Calculated properties

In₄Pd₃Pt (R3̄m, #166) was studied in r2SCAN, where its volume equals 17.5 Å^3/atom.